| Crystal | Space group | Method | Remark | Mixing energy relative to Mg2Si and Zn2Si in the Fm-3m structure [meV/atom] |
|---|---|---|---|---|
| MgZnSi | F-43m | r2SCAN+D4 | doubtful | -10.01 |